Within HSE, GaAl3As2PSb (space group Pm) (+1% biaxial strain in the (001) plane, other dimensions held) is found to have an average nearest-neighbor distance of 2.463 angstrom, a minimum first-shell distance around As of 2.467 angstrom and a largest As–ligand distance in the first coordination shell of 2.527 angstrom. Cu₂MgSiS₄ (space group I4̄2m) (+2.25% biaxial strain in the (001) plane, other dimensions held) was studied in GGA-PBEsol, where its ΔE vs. the undeformed cell equals 10.39 meV atom⁻¹ and its average in-plane normal stress (+ tensile, − compressive) equals 3.855 GPa. Within SCAN, CrTi₄C₄ (space group I4/m) is found to have a magnetic moment per atom of 0.30 μB/atom. AgBaI₂Br (space group C2) was studied in DD-RSH-CAM, where its calculated smallest direct gap equals 4.993 eV. Within GGA-PBEsol, SnZn₃Ba₂ (space group Pmm2) is found to have a bulk modulus B of 36 GPa. Within HISS, ReRhCoSi (space group F-43m) is found to have a bulk modulus B of 247 GPa. TiAs (space group P-6m2) (-2% biaxial strain in the (0001) plane) was studied in r²SCAN, where its ε_⊥ (normal to the (0001) plane) equals 1.257 %. WNbSiC₃ (space group P3m1) (-0.8% biaxial strain in the (10-10) plane) was studied in r²SCAN, where its volume equals 12.3 Å^3/atom. Within PET-MAD-S 1.6 (machine-learned potential), Ir₃Ru (space group Cmmm) is found to have a formation energy per atom of -0.02 eV/atom. Zr₃S₂Se₄ (space group P3̄m1) was studied in rVV10+SOC (remark: without LO-TO splitting), where its highest Γ-point phonon frequency equals 306 1/cm. Ga₂In₃As₄Sb (space group R3m) was studied in r²SCAN (remark: without LO-TO splitting), where its highest Γ-point phonon frequency equals 255 1/cm. Within GFN1-xTB (tight binding), Al₄NP₃ (space group Amm2) (at 8 GPa) is found to have a volume of 17.7 Å^3/atom. Sc₂CSe (space group P6₃/mmc) was studied in HSE12s, where its volume equals 16.3 Å^3/atom. Within TM, RuTi₂Hf (space group P4/mmm) is found to have a formation energy per atom of -0.34 eV/atom. AlInAsSb (space group P3m1) was studied in r²SCAN, where its volume equals 28.9 Å^3/atom. Te₂PtS₆ (space group C2/m) was studied in r2SCAN+D3(BJ), where its average distance from Te to its 6 nearest neighbors equals 2.716 angstrom. Within HSE, Mn₅Sc (space group F4̄3m) (remark: not the ground state) is found to have a calculated band gap E_g of 0.00 eV. Within LAK, SnGe (space group Pmma) (at 6 GPa) is found to have a mean density of states in a window of roughly ±0.2 eV centred on E_F of 0.025 states/eV per atom. ZnSc₂Nb₃ (space group P4/mmm) was studied in HSE, where its bulk modulus B equals 114 GPa. GaFe₃Si₂ (space group P6/mmm) (+0.8% biaxial strain in the (0001) plane) was studied in TM, where its mean density of states in a window of roughly ±0.4 eV centred on E_F equals 0.457 states/eV per atom and its largest atomic spin magnetic moment equals 1.640 μB. Within LDA+U, FeAsF₆ (space group R3̄) (remark: not the ground state) is found to have a largest atomic spin magnetic moment of 4.206 μB. Within r²SCAN, Sn3Si6C (space group Imm2) (at 4 GPa) is found to have a lowest optical phonon frequency at Γ (imaginary shown as negative) of 54.54 1/cm. Within HISS, Ti₃C₂Si MAX phase is found to have a mean density of states in a window of roughly ±0.4 eV centred on E_F of 0.243 states/eV per atom. Nowotny–Juza ZnLiAs was studied in PET-OMat-S+D3(BJ) (machine-learned potential), where its lattice thermal conductivity at 300 K, averaged over x, y and z equals 8.228 W m⁻¹ K⁻¹ and its mean κ_lat of the monoisotopic crystal at T = 300 K equals 8.446 W m⁻¹ K⁻¹. When Cu2CdSiS4 (Pmn21) is measured, the band gap is 2.45 eV (wurtz-stannite, 300 K, indirect). wurtz-stannite Cu₂CdSiS₄ was studied in GGA-PBEsol, where its calculated band gap E_g equals 1.07 eV. RhSrKH₆ (space group F4̄3m) was studied in HSE, where its calculated smallest direct gap equals 4.505 eV. MgBaCs₂I₂Br₄ (space group I4/mmm) was studied in r²SCAN, where its average electron effective mass equals 0.32 mₑ. Pt₆VTa (space group Cmmm) (+2.4% biaxial strain in the (001) plane) was studied in HSE, where its mean density of states in a window of roughly ±0.2 eV centred on E_F equals 0.423 states/eV per atom, its spin polarization around the Fermi energy equals 21.05 %, its largest atomic spin magnetic moment equals 1.819 μB, its ΔE vs. the undeformed cell equals 26.18 meV atom⁻¹ and its average in-plane normal stress (+ tensile, − compressive) equals 10.96 GPa. Within PET-OMAD-S (machine-learned potential), Sn₃Ge₃SiC (space group Pm) is found to have an elastic Debye temperature θ_D of 195.2 K. VTi2SiC4 (space group P3m1) was studied in PET-OMat-S (machine-learned potential) (remark: without LO-TO splitting), where its highest Γ-point phonon frequency equals 764 1/cm. Within HISS, MgHfZrIn (space group P2/m) is found to have a volume of 21.6 Å^3/atom. PtBaSeO₆ (space group P312) was studied in GGA-PBEsol, where its m_h* (harmonic average over directions) equals 3.942 mₑ, its isotropic shear modulus μ (Hill approximation) equals 43.66 GPa, its modulus of elasticity (Hill average) equals 115.6 GPa, its stiffness matrix element C11 equals 215.1 GPa and its stiffness matrix element C12 equals 114.5 GPa.